Calculated properties

* H_i near the a-Al2O3/bixbyite In2O3(001) interface, depth 1.3 Å in bixbyite In2O3 (from interface 2), 1 O neighbours at q = +1, 1 In neighbours at q = -1: TASK (remark: one site in one model; shallow levels aren't counted) stable defect charge q over the entire band gap of bixbyite-type In2O3 1 e